Relaxed structures from a DFT study of Fe on B's site at the B core of the 30° Shockley partial in BAs (F-43m)

They can include metastable forms and reference structures, such as a clean host or a free molecule. Learned potentials proposed many of the starting structures, and made any amorphous part.

The defect in the dipole's cell (As288B287Fe, charge -1, net moment 2 μB), relaxed in r2SCAN:
576
Lattice="18.0959 -16.6167 0.8433 17.1672 16.6167 -0.6945 0 0 13.5337" pbc="T T T"
As 10.557 7.945 -0.254
B 10.555 5.85 -0.226
As 22.317 7.936 -0.152
B 12.533 8.633 -0.16
B 24.257 8.638 -0.217
B 14.578 3.104 -0.057
B 20.443 3.108 -0.055
As 14.528 5.176 -0.111
As 20.397 5.176 -0.098
B 16.484 5.864 -0.092
B 22.336 5.876 -0.146
As 16.466 7.936 -0.103
B 18.421 8.624 -0.101
As 12.552 10.717 -0.137
As 18.427 10.695 -0.076
B 14.529 11.396 -0.078
B 20.378 11.383 -0.097
As 18.508 2.411 -0.024
As 14.582 13.472 -0.009
As 20.404 13.454 -0.041
B 16.554 14.166 0.011
As 16.66 -0.353 0.086
B 12.797 0.332 0.077
B 18.589 0.34 0.062
B 22.588 -2.424 0.232
As 10.904 -0.386 0.152
B 10.937 -2.471 0.255
As 24.716 -5.848 0.388
B 9.05 -5.301 0.399
As 9.051 -3.281 0.395
As 7.089 -5.936 0.495
B 26.724 -5.19 0.546
As 26.826 -3.121 0.558
B 5.177 -2.473 0.607
As 5.227 -0.371 0.742
B 28.776 -2.418 0.846
B 3.344 0.353 0.828
As 34.775 -0.356 0.971
B 32.857 0.35 1.017
As 3.546 2.435 1.008
B 5.551 3.112 1.084
As 28.863 -0.319 1.162
As 5.594 5.19 1.16
B 29.113 3.181 1.288
As 29.136 5.23 1.317
B 7.58 5.854 1.326
B 25.25 5.911 1.433
As 25.237 7.958 1.444
B 9.581 8.631 1.422
As 9.648 2.366 1.501
As 27.182 2.51 1.468
As 11.566 5.167 1.502
As 23.32 5.19 1.53
As 13.52 7.942 1.547
As 21.434 2.416 1.635
B 11.608 3.09 1.567
B 23.36 3.124 1.565
As 17.47 5.173 1.608
B 13.531 5.864 1.562
B 19.417 5.864 1.594
As 19.396 7.931 1.585
B 15.486 8.628 1.586
B 21.342 8.621 1.552
As 15.499 10.703 1.614
As 21.342 10.683 1.574
B 17.462 11.392 1.628
As 8.093 -0.563 1.749
As 25.413 -0.327 1.719
B 21.53 0.343 1.713
As 15.574 2.411 1.661
B 17.519 3.103 1.656
As 17.505 13.467 1.69
B 19.461 14.163 1.678
B 17.748 -13.474 1.844
As 13.745 -0.362 1.803
As 19.594 -0.353 1.757
B 9.903 0.314 1.81
B 15.675 0.341 1.769
As 15.79 -14.175 1.851
As 17.795 -11.403 1.906
B 19.758 -10.713 1.925
B 15.86 -7.946 1.945
As 15.844 -5.879 1.935
B 17.788 -5.186 1.925
As 11.909 -3.143 1.949
As 17.731 -3.115 1.882
B 13.833 -2.433 1.886
B 19.664 -2.425 1.881
B 13.911 -10.7 1.954
As 13.915 -8.638 1.974
As 19.776 -8.638 1.951
B 21.741 -7.95 1.995
As 21.735 -5.871 1.976
B 11.942 -5.21 1.989
B 23.7 -5.176 2.041
As 23.672 -3.1 1.955
As 25.698 -8.664 2.149
B 10.02 -7.98 2.073
As 10.013 -5.931 2.083
B 8.068 -2.569 2.078
B 25.651 -2.391 2.053
B 6.117 -5.253 2.211
As 6.129 -3.201 2.249
B 27.172 0.555 2.157
As 27.7 -5.903 2.25
B 29.683 -5.21 2.4
B 6.347 0.317 2.412
As 29.762 -3.128 2.491
As 2.385 -0.36 2.502
B 31.743 -2.449 2.552
B 0.468 0.35 2.55
As 31.911 -0.358 2.7
B 30.032 0.344 2.772
As 6.555 2.386 2.769
As 30.081 2.449 2.921
B 28.166 5.92 3.028
B 8.577 3.028 3.097
B 26.208 3.279 3.119
As 8.579 5.136 3.064
As 26.206 5.285 3.12
As 10.562 7.932 3.138
B 10.56 5.841 3.165
B 22.342 5.874 3.234
As 22.32 7.936 3.229
B 12.535 8.628 3.23
B 24.264 8.628 3.164
As 12.619 2.4 3.307
As 24.327 2.448 3.257
B 14.573 3.101 3.329
B 20.45 3.105 3.325
As 14.525 5.174 3.273
As 20.402 5.175 3.283
B 16.482 5.863 3.291
As 16.466 7.935 3.28
B 18.422 8.625 3.282
As 12.555 10.712 3.257
As 18.431 10.697 3.306
B 14.531 11.395 3.314
B 20.384 11.387 3.284
As 20.42 13.459 3.338
As 22.478 -0.345 3.443
B 18.61 0.341 3.441
B 24.366 0.353 3.357
As 18.513 2.412 3.357
As 14.589 13.472 3.389
B 16.555 14.166 3.406
As 18.702 -14.176 3.524
B 20.677 -13.476 3.55
As 16.677 -0.352 3.466
B 12.739 0.332 3.481
B 14.848 -13.465 3.571
As 14.878 -11.397 3.625
As 20.732 -11.403 3.618
B 16.828 -10.707 3.608
As 16.839 -8.636 3.632
B 18.793 -7.946 3.638
As 18.781 -5.875 3.625
B 14.863 -5.19 3.626
B 20.736 -5.186 3.647
As 14.817 -3.122 3.582
As 20.69 -3.114 3.586
B 10.922 -2.458 3.642
B 16.747 -2.424 3.557
B 22.646 -2.415 3.603
As 10.807 -0.393 3.556
B 22.709 -10.722 3.682
As 11.001 -8.652 3.74
As 22.732 -8.638 3.704
B 12.94 -7.951 3.677
As 12.927 -5.89 3.669
B 24.708 -7.952 3.804
As 24.715 -5.855 3.77
B 9.025 -5.238 3.787
As 9.012 -3.171 3.788
As 26.71 -3.039 3.83
As 7.087 -5.933 3.878
B 26.698 -5.148 3.872
B 5.207 -2.477 3.987
B 27.229 0.557 3.984
As 5.341 -0.39 4.1
B 28.751 -2.399 4.15
B 3.415 0.344 4.182
As 34.755 -0.355 4.382
As 28.991 -0.322 4.414
B 32.834 0.352 4.432
As 3.559 2.43 4.383
B 5.558 3.107 4.456
As 5.599 5.189 4.538
B 29.133 3.191 4.636
As 27.212 2.511 4.7
As 29.143 5.237 4.689
B 7.584 5.855 4.707
B 25.247 5.917 4.841
As 25.236 7.963 4.845
B 9.57 8.658 4.789
As 9.622 2.355 4.892
As 11.562 5.157 4.889
As 23.317 5.195 4.919
B 13.529 5.857 4.947
As 13.521 7.936 4.932
B 21.34 8.622 4.933
As 25.522 -0.286 4.991
As 15.577 2.412 5.04
As 21.429 2.418 5.026
B 11.597 3.078 4.955
B 17.519 3.104 5.036
B 23.354 3.128 4.952
As 17.47 5.174 4.99
B 19.416 5.864 4.975
As 19.396 7.931 4.967
B 15.487 8.624 4.971
As 15.504 10.699 4.998
As 21.338 10.682 4.957
B 17.467 11.39 5.011
B 15.684 0.341 5.138
B 21.514 0.345 5.124
As 17.517 13.465 5.071
B 19.472 14.162 5.057
As 15.786 -14.173 5.243
B 17.746 -13.472 5.233
As 13.761 -0.361 5.167
As 19.588 -0.351 5.157
B 9.795 0.301 5.247
As 17.795 -11.4 5.291
B 13.915 -10.695 5.334
B 19.758 -10.709 5.31
As 19.778 -8.633 5.335
B 15.863 -7.943 5.328
As 15.847 -5.876 5.318
B 17.792 -5.185 5.308
As 11.911 -3.144 5.325
As 17.745 -3.114 5.258
As 23.682 -3.081 5.347
B 13.832 -2.433 5.263
B 19.691 -2.423 5.255
As 13.918 -8.634 5.357
B 10.02 -7.981 5.445
B 21.744 -7.945 5.379
As 10.014 -5.933 5.446
As 21.741 -5.864 5.36
B 11.943 -5.211 5.366
B 23.709 -5.166 5.424
B 25.653 -2.35 5.403
As 25.696 -8.66 5.531
B 8.042 -2.561 5.545
As 27.679 -5.856 5.615
B 6.112 -5.258 5.598
As 6.116 -3.209 5.649
B 29.664 -5.19 5.778
As 29.703 -3.102 5.86
B 31.703 -2.435 5.926
As 8.034 -0.558 5.909
As 2.418 -0.36 5.863
B 6.233 0.336 5.852
B 0.501 0.352 5.916
As 31.812 -0.341 6.109
B 29.862 0.383 6.193
As 6.529 2.399 6.164
As 30.033 2.466 6.31
As 8.574 5.142 6.449
B 28.172 5.913 6.409
B 8.567 3.035 6.484
B 26.266 3.128 6.487
As 26.238 5.206 6.493
B 10.555 5.85 6.542
As 10.556 7.948 6.512
B 24.256 8.641 6.547
As 24.345 2.448 6.632
B 22.332 5.885 6.612
As 22.315 7.942 6.61
B 12.533 8.633 6.606
As 12.55 10.718 6.631
B 24.512 0.386 6.713
As 12.629 2.401 6.687
As 18.506 2.413 6.74
B 14.578 3.104 6.711
B 20.44 3.11 6.708
As 14.529 5.175 6.657
As 20.396 5.178 6.665
B 16.485 5.864 6.675
As 16.467 7.935 6.665
B 18.422 8.623 6.666
As 18.429 10.694 6.692
B 14.529 11.397 6.687
B 20.38 11.383 6.67
As 20.407 13.454 6.727
As 22.557 -0.336 6.81
B 12.797 0.332 6.844
B 18.588 0.341 6.826
As 14.587 13.474 6.753
B 16.558 14.167 6.774
As 18.714 -14.175 6.903
B 20.687 -13.477 6.928
B 16.745 -2.424 6.932
As 10.903 -0.386 6.919
As 16.658 -0.353 6.85
B 14.826 -13.469 6.957
As 14.871 -11.398 7.01
As 20.736 -11.403 6.998
B 16.825 -10.708 6.992
As 16.839 -8.636 7.015
B 18.794 -7.945 7.021
As 18.784 -5.872 7.008
B 14.86 -5.19 7.008
B 20.741 -5.18 7.031
As 14.813 -3.121 6.96
As 20.697 -3.105 6.97
B 10.935 -2.47 7.022
B 22.656 -2.407 6.995
B 22.712 -10.723 7.063
As 10.996 -8.649 7.122
As 22.734 -8.637 7.087
B 12.938 -7.952 7.06
As 12.922 -5.889 7.052
B 24.708 -7.948 7.188
As 24.711 -5.848 7.157
B 9.05 -5.3 7.165
As 9.05 -3.281 7.162
As 26.688 -3.012 7.198
As 7.089 -5.935 7.261
B 26.686 -5.128 7.256
B 5.179 -2.473 7.375
As 5.228 -0.371 7.509
B 28.717 -2.371 7.551
B 3.345 0.353 7.595
As 34.777 -0.355 7.738
B 32.861 0.354 7.785
As 3.546 2.437 7.775
As 28.863 -0.288 7.917
B 5.551 3.114 7.851
As 5.594 5.193 7.927
B 29.116 3.193 8.051
As 29.139 5.239 8.082
B 7.58 5.86 8.092
As 27.18 2.541 8.224
B 25.248 5.921 8.195
As 25.237 7.965 8.209
B 9.57 8.661 8.167
As 9.648 2.366 8.268
B 11.608 3.091 8.334
B 23.346 3.157 8.316
As 11.566 5.169 8.268
As 23.314 5.211 8.287
B 13.531 5.865 8.328
As 13.519 7.944 8.314
B 21.343 8.621 8.319
As 21.343 10.683 8.341
As 15.575 2.411 8.427
As 21.429 2.425 8.398
B 17.519 3.103 8.422
As 17.47 5.173 8.375
B 19.417 5.864 8.361
As 19.397 7.931 8.352
B 15.485 8.629 8.353
As 15.498 10.704 8.38
B 17.461 11.393 8.394
B 19.461 14.162 8.445
As 8.093 -0.563 8.517
As 19.592 -0.349 8.519
As 25.399 -0.275 8.488
B 15.675 0.341 8.535
B 21.524 0.351 8.484
As 17.504 13.467 8.456
As 15.793 -14.171 8.618
B 17.75 -13.472 8.61
As 17.736 -3.114 8.632
B 19.671 -2.422 8.627
As 13.746 -0.362 8.569
B 9.903 0.314 8.577
As 17.797 -11.4 8.672
B 13.913 -10.695 8.72
B 19.759 -10.71 8.691
As 13.917 -8.634 8.74
As 19.778 -8.635 8.718
B 15.862 -7.944 8.711
As 15.846 -5.877 8.699
As 21.737 -5.866 8.746
B 17.79 -5.185 8.688
As 11.91 -3.143 8.715
As 23.664 -3.083 8.748
B 13.834 -2.433 8.651
B 10.021 -7.977 8.839
B 21.742 -7.946 8.763
As 10.014 -5.929 8.848
B 11.943 -5.209 8.755
B 23.702 -5.164 8.813
B 8.069 -2.569 8.846
B 25.625 -2.342 8.791
As 25.694 -8.655 8.916
B 27.175 0.599 8.901
As 27.679 -5.852 8.995
B 6.118 -5.253 8.978
As 6.13 -3.201 9.017
B 29.67 -5.19 9.154
As 29.732 -3.108 9.223
B 6.347 0.318 9.18
B 31.73 -2.441 9.292
As 2.385 -0.36 9.269
B 0.468 0.35 9.317
As 31.907 -0.354 9.462
B 30.03 0.354 9.542
As 6.555 2.388 9.536
As 30.081 2.459 9.686
As 8.578 5.141 9.829
B 28.168 5.928 9.795
B 8.577 3.031 9.863
B 26.204 3.302 9.878
As 26.205 5.301 9.884
B 10.556 5.853 9.923
As 10.556 7.951 9.894
B 24.265 8.628 9.933
As 24.306 2.499 9.997
As 14.525 5.174 10.04
B 22.342 5.876 10.002
As 16.466 7.936 10.047
As 22.32 7.937 9.998
B 12.531 8.638 9.99
B 18.422 8.625 10.049
As 12.547 10.724 10.017
B 24.33 0.443 10.084
As 12.62 2.401 10.074
As 18.513 2.413 10.124
B 14.573 3.102 10.096
B 20.449 3.108 10.093
As 20.402 5.176 10.051
B 16.482 5.864 10.059
As 18.43 10.697 10.073
B 14.525 11.399 10.075
B 20.384 11.386 10.052
As 14.573 13.476 10.145
As 20.419 13.458 10.106
As 16.677 -0.352 10.231
As 22.47 -0.334 10.21
B 12.74 0.332 10.248
B 18.609 0.342 10.207
B 16.545 14.167 10.166
As 18.701 -14.176 10.291
B 14.848 -13.462 10.336
B 20.677 -13.476 10.317
As 14.821 -3.121 10.345
As 20.66 -3.11 10.338
B 16.754 -2.423 10.317
As 10.808 -0.393 10.323
As 14.879 -11.394 10.392
As 20.731 -11.403 10.385
B 16.828 -10.706 10.374
B 22.709 -10.72 10.448
As 16.839 -8.636 10.398
B 12.943 -7.948 10.444
B 18.791 -7.948 10.404
As 12.928 -5.888 10.435
As 18.777 -5.876 10.391
B 14.865 -5.189 10.391
B 20.728 -5.186 10.415
B 10.924 -2.458 10.409
B 22.588 -2.416 10.372
As 11.003 -8.647 10.506
As 22.73 -8.636 10.473
As 24.708 -5.836 10.547
As 26.76 -3.007 10.537
B 24.706 -7.938 10.572
As 7.088 -5.933 10.646
B 9.026 -5.238 10.555
B 26.693 -5.122 10.641
As 9.013 -3.171 10.555
B 27.244 0.63 10.709
B 5.206 -2.477 10.755
B 28.769 -2.383 10.902
As 5.341 -0.39 10.867
B 3.414 0.344 10.949
As 34.751 -0.355 11.148
As 3.559 2.43 11.149
As 28.971 -0.307 11.173
B 32.828 0.35 11.198
B 5.557 3.108 11.223
As 5.598 5.191 11.305
B 29.144 3.214 11.404
As 27.228 2.546 11.455
As 29.151 5.25 11.457
B 7.583 5.859 11.473
As 25.513 -0.149 11.626
B 25.248 5.916 11.613
As 25.237 7.962 11.615
B 9.571 8.664 11.552
As 9.622 2.356 11.657
B 11.596 3.082 11.718
B 23.352 3.13 11.722
As 11.56 5.163 11.652
As 23.317 5.196 11.691
B 13.528 5.861 11.712
B 19.417 5.864 11.743
As 13.518 7.94 11.696
As 19.396 7.93 11.735
B 15.485 8.626 11.736
B 21.341 8.619 11.703
As 21.339 10.68 11.726
As 15.578 2.412 11.808
As 21.428 2.42 11.794
B 17.521 3.104 11.804
As 17.471 5.173 11.757
As 15.5 10.702 11.761
B 17.463 11.391 11.776
As 17.508 13.465 11.836
B 19.466 14.162 11.823
As 13.763 -0.361 11.934
As 19.584 -0.35 11.924
B 15.686 0.341 11.905
B 21.508 0.348 11.891
As 15.781 -14.175 12.009
B 17.741 -13.475 12
As 17.74 -3.114 12.025
B 13.837 -2.433 12.03
B 19.678 -2.422 12.023
B 9.796 0.302 12.013
As 17.79 -11.405 12.058
B 13.92 -10.686 12.101
B 19.75 -10.716 12.077
As 13.921 -8.629 12.124
As 19.768 -8.645 12.102
B 21.725 -7.961 12.148
B 15.864 -7.941 12.095
As 15.847 -5.875 12.085
As 21.721 -5.889 12.13
B 11.945 -5.211 12.133
B 17.79 -5.184 12.075
As 11.914 -3.144 12.092
As 23.551 -3.106 12.109
B 10.022 -7.98 12.213
As 10.015 -5.933 12.213
B 23.663 -5.177 12.193
As 25.696 -8.655 12.297
B 8.042 -2.562 12.312
Fe 25.668 -2.278 12.303
As 27.68 -5.852 12.387
B 6.113 -5.259 12.366
As 6.116 -3.21 12.416
B 29.666 -5.187 12.544
As 29.706 -3.101 12.629
As 2.415 -0.361 12.63
B 6.233 0.336 12.619
B 31.699 -2.438 12.692
As 8.034 -0.558 12.675
B 0.498 0.35 12.682
As 31.803 -0.344 12.875
As 6.529 2.399 12.93
B 29.847 0.376 12.96
As 30.027 2.462 13.077
As 8.574 5.142 13.215
B 28.173 5.91 13.178
B 8.567 3.035 13.25
B 26.271 3.111 13.258
As 26.24 5.196 13.265
As 24.349 2.427 13.401
B 24.511 0.355 13.46
As 12.629 2.402 13.453
As 22.55 -0.352 13.569
As 18.711 -14.177 13.67
B 14.822 -13.473 13.725
B 20.685 -13.479 13.695
As 14.815 -3.121 13.731
B 16.748 -2.424 13.705
As 14.868 -11.401 13.777
As 20.734 -11.406 13.765
B 16.822 -10.711 13.76
B 22.711 -10.726 13.831
As 16.836 -8.639 13.783
B 12.938 -7.953 13.828
B 18.789 -7.95 13.789
As 12.922 -5.89 13.821
As 18.777 -5.877 13.777
B 14.86 -5.19 13.776
B 20.728 -5.186 13.799
As 20.657 -3.111 13.756
As 10.996 -8.651 13.891
As 22.731 -8.641 13.853
B 24.707 -7.946 13.954
